DFT results

compound	symmetry	system	experiment	method	remark	result
MnNiSn intermetallic	F-43m	(110) surface plane, 6.1 Å slab	-	DFT (PBEsol)	-	work function 4.44 eV
Ca3CrN3 (calcium chromium nitride)	Cmcm	(001) surface plane, 7.5 Å slab	-	r2SCAN meta-GGA	doubtful: the cells may be in different spin or electronic states, so their differences needn't come from the stated change	ionization potential 3.15 eV
Mg2PdZn5 intermetallic	I4/mmm	Mn_Mg, 1 out of 8	-	DFT (PBEsol)	-	density of states within about 0.4 eV of the Fermi level 0.336 states/eV per atom; spin polarisation near the Fermi level -14.37 %; largest spin moment on one atom 3.183 μB
ordered Si0.5Sn0.5	P6_3mc	(11-20) surface plane, H-terminated 8.4 Å slab	-	DFT (PBEsol)	-	ionization potential 4.75 eV
Ta3Ti2VC6	P-1	neutral N interstitial, 24-atom cell	-	HSE06 hybrid DFT	-	density of states within about 0.4 eV of the Fermi level 0.265 states/eV per atom
Sr2PbSnO6	P21/c	(010) surface, 8.8 Å film	-	HSE06 hybrid DFT	-	ionization potential 6.94 eV
ordered Cs0.5Rb0.5LaO2	P-6m2	(11-20) surface plane, 3.7 Å slab	-	r2SCAN meta-GGA	-	surface energy 0.55 J/m2
Ca3Pd2Au intermetallic	Cmmm	(010) surface plane, 7.4 Å slab	-	r2SCAN+SOC	-	work function 3.02 eV
CeRu2P2 (cerium ruthenium phosphide)	I4/mmm	neutral v_Ru, 25-site supercell, all Δμ = 0 relative to the elemental phases	-	HSE06 hybrid DFT	doubtful: it includes the strain energy of another functional's geometry	formation energy 2.03 eV
Ba3Ga2Si4 (barium gallium silicide)	C2/m	(001) surface plane, 8.8 Å slab	-	r2SCAN+SOC	-	work function 3.45 eV
CoAg	P3m1	(11-20) surface, 4.0 Å film	-	PBEsol+DMFT	-	computed band gap 0.00 eV
Ti3WZn2	P4/mmm	Ga substituting for Zn, 1 in 8	-	r2SCAN meta-GGA	-	lattice constant a 3.188 Å; lattice constant c 9.237 Å; mean distance from the doped site to its 14 nearest neighbours 2.926 Å; change in volume per atom 0.137 %
Ag7Cu3 intermetallic	P4/mmm	(101) surface plane, 8.5 Å slab	-	HSE06 hybrid DFT	doubtful	work function 4.10 eV
anatase O2Ti	I4_1/amd	(110) surface plane, 6.7 Å slab	O2Ti (anatase, I41/amd): electron affinity 4.1 eV (conduction band minimum relative to vacuum)	HSE06 hybrid DFT	-	electron affinity 3.79 eV
C4CdInZn2Zr8	Imm2	-	-	SevenNet-l3i5 (machine-learned potential)	-	formation energy -0.62 eV/atom
ordered Sn0.4Ge0.6	C2/m	neutral Li_i, supercell size: 30 atoms	-	SG4	-	density of states within about 0.4 eV of the Fermi level 0.227 states/eV per atom
ordered Ba0.5Ca1.5WO3F4	P1	-	-	DFT (PBEsol)	-	mean distance from Ca to its 10 nearest neighbours 2.684 Å
NaC (sodium carbide)	Immm	(010) surface plane, 10.8 Å slab	-	HSE12	-	electron affinity 1.35 eV
ScMo2In4 intermetallic	I4/mmm	-	-	MS0	-	formation energy -0.01 eV/atom
L12 Ni3Fe	Pm-3m	Ge substituting for Fe, 1 in 8	-	r2SCAN meta-GGA	-	lattice constant a 3.517 Å; mean distance from the doped site to its 12 nearest neighbours 2.506 Å; change in volume per atom 0.296 %
Nb2C (niobium carbide)	P-3m1	Y_Nb, 1 out of 18	-	r2SCAN-L	-	density of states within about 0.4 eV of the Fermi level 0.534 states/eV per atom
CaZr4Zn5 intermetallic	P4/mmm	-	-	GAM	-	density of states within about 0.2 eV of the Fermi level 0.513 states/eV per atom
ordered W0.8Mo0.2	I4/m	-	-	EAM (force field)	-	volume 15.9 Å³/atom
Sc4RhNi2 intermetallic	R-3m	neutral Ni_i, supercell size: 28 atoms	-	HSE06 hybrid DFT	-	density of states within about 0.4 eV of the Fermi level 0.439 states/eV per atom
ZrWTi3C5 (zirconium tungsten titanium carbide)	R3m	Lu_Zr, 1 out of 4	-	r2SCAN+rVV10	-	density of states within about 0.4 eV of the Fermi level 0.227 states/eV per atom
Zr3NbBi intermetallic	-	(001)-oriented slab, slab thickness of about 11 Å, indexed in the ordered cell, Bi atoms nearest the surface replaced with Sb	-	DFT (PBEsol)	-	density of states within about 0.2 eV of the Fermi level 1.304 states/eV per atom
AlPSSe3	P1	neutral v_S, 36-site supercell, all Δμ = 0 relative to the elemental phases	-	DFT (PBEsol)	-	formation energy 1.58 eV
Sc14Hf14Ir19Pd2 intermetallic	P-1	intermediate defect pair	-	DFT (PBEsol)	doubtful: the cells may differ in a second way, such as a distortion that only some of them made, so their differences needn't come from the stated change	interaction energy of the pair (negative for attraction) 0.044 eV
La3SnSb2	Immm	neutral O interstitial, 30-atom cell	-	r2SCAN meta-GGA	-	density of states within about 0.4 eV of the Fermi level 0.539 states/eV per atom
Mg2Y2Cu	Ibam	(010) surface, 13.5 Å film	-	HSE06 hybrid DFT	-	computed band gap 0.00 eV
SrInN (strontium indium nitride)	P4/nmm	-	-	r2SCAN meta-GGA	-	lattice constant a 3.884 Å; lattice constant c 8.291 Å; density 5.745 g/cm³; mean distance to the nearest neighbour 2.231 Å; shortest distance between two atoms 2.070 Å
glaserite K1.5Na0.5SO4	-	-	a = 5.67, c = 7.34 Å	DFT (PBEsol)	-	lattice constant a 5.668 Å; lattice constant c 7.293 Å